With r²SCAN+rVV10, we obtain for AsF (Cmce, no. 64) an energy of formation of -1.30 eV/atom.

With r²SCAN+rVV10, we obtain for ZnGe3Sb2 (Pmma, no. 51) an energy of formation of 0.01 eV/atom.

Calculations on Mn2SnSiO6 (P2_1/c, no. 14) with r²SCAN+U+rVV10 yield an energy of formation of -2.31 eV/atom.

Calculations on AlHf3N5 (C2/m, no. 12) with r²SCAN yield an energy of formation of -1.80 eV/atom.

With r²SCAN, we obtain for Sr2La2O5 (R-3m, no. 166) an energy of formation of -3.34 eV/atom.

With r²SCAN, we obtain for Ba3In2F12 (P4/mbm, no. 127) an energy of formation of -3.60 eV/atom.

Calculations on FeGeS2 (Pnma, no. 62) with r²SCAN+rVV10 yield an energy of formation of -0.28 eV/atom.

With r²SCAN, we obtain for W2FeAl2Si4 (I4/mmm, no. 139) an energy of formation of -0.26 eV/atom.

Calculations on Sc2Si5Sb3 (Cmcm, no. 63) (without spin polarization) with r²SCAN+rVV10 yield an energy of formation of -0.31 eV/atom.

With r²SCAN, we obtain for MgScZrN3 (Imm2, no. 44) an energy of formation of -1.80 eV/atom.

With r²SCAN, we obtain for CaMo3P (P-6m2, no. 187) an energy of formation of 0.17 eV/atom.

Calculations on BaMn2Cr2F12 (P-4m2, no. 115) with r²SCAN yield an energy of formation of -3.22 eV/atom.